Simulation summary

According to PBE+U linear response, mean field, MnO [Pa3̄, No. 205] (transition: Néel) has a linear-response MFA antiferromagnetic transition temperature T_N of 806 K.